Calculated properties

Calculations on the etch step (*N)2(*NH)Si(NH2) + HF(g) + NH3(g) → (*N)2(*NH)SiF + NH3(g) + NH3(g) (HF replacing NH2, with NH3 as the proton's relay) on a-Si<sub>3</sub>N<sub>4</sub> with 4.3 NH<sub>2</sub>/nm² and 4.3 NH/nm² (four-coordinate Si site, Si-N = 1.71/1.71/1.81/1.85 Å in the initial state, 1.71 Å bond dissociates, 1.16 nm² periodic cell) with r2SCAN+rVV10 (remark: its edge-sharing tetrahedra may be unusually reactive; one patch of a glass that a learned potential made; one site of one small amorphous model; the surface is metastable, as it has a lower form) yield an E<sub>HOMO</sub> of the reacted slab (E<sub>vac</sub> = 0, any gas product removed) of -4.86 eV, an E<sub>LUMO</sub> − E<sub>vac</sub> of the slab (after the step, any gaseous product desorbed) of -0.98 eV and a post-reaction outward dipole of the simulation cell minus that of the pre-reaction surface (any gas-phase product excluded) of -0.24 e Å.
Calculations on the etch step (*O)Si(CH3)3 + HCl(g) → *OH + SiCl(CH3)3(g) (HCl breaking the last Si-O back bond) on hydroxylated α-cristobalite SiO<sub>2</sub>(101) (4.9 OH/nm², single silanols) (periodic slab with a lateral area of 1.63 nm²) with r2SCAN+rVV10 yield an E<sub>HOMO</sub> of the reacted slab (E<sub>vac</sub> = 0, any gas product removed) of -8.30 eV, an E<sub>LUMO</sub> − E<sub>vac</sub> of the slab (after the step, any gaseous product desorbed) of -1.59 eV and a post-reaction outward dipole of the simulation cell minus that of the pre-reaction surface (any gas-phase product excluded) of -0.21 e Å.